When LiScF4 (R-3m, No. 166) is calculated with HSEsol, the computed energy band gap is 8.3 eV.
We ran HSE06@PBE on SnO2 (P3221) and found that its computed energy band gap is 3.3 eV. When SnO2 (tetragonal, P42/mnm) is measured, the band gap is 3.6 eV.
We ran vdW-DF-cx on MoSb (Pm-3m, No. 221) and found that its computed energy band gap is 0.0 eV.
We ran hybrid DFT (HSE06) on tetragonal BaO2 (uniaxial strain ε = +2% along [100]) and found that its computed energy band gap is 3.7 eV.
When CdGeAs4P2 (P-6m2, No. 187) (under 3 GPa pressure) is calculated with PBE+D3(BJ), the computed energy band gap is 0.0 eV.
We ran revPBE on an isolated sheet of PbBr2 (biaxially strained in plane by +4.8%) and found that its computed energy band gap is 2.7 eV.
We ran RPBE on HfZrSe4 (P-4m2, No. 115) and found that its computed energy band gap is 0.4 eV.
We ran optB88-vdW on L12 ZrAl3 (Pm-3m) and found that its computed energy band gap is 0.0 eV. As measured, ZrAl3 (tetragonal, I4/mmm) has a band gap of 0 eV (a metal, no gap).